Simulation summary

When the reaction O-H* + GaMe3 → O-GaMe2* + CH4 (GaMe3 = trimethylgallium) at a full inhibitor layer of (dimethylamino)trimethylsilane (bound by SiMe3(NMe2) + H* → SiC3H9* + C2H7N; 2.5 per nm²) on amorphous HfO2 with 6.7 OH per nm² (1.19 nm² cell) is calculated with r2SCAN+rVV10 (remark: one patch of a glass that a learned potential made), the Bader net atomic charge of the reacting H at the saddle point is 0.47 e, the Bader net atomic charge of the reacting Ga at the saddle point is 1.46 e and the Bader net atomic charge of the reacting C at the saddle point is -0.48 e.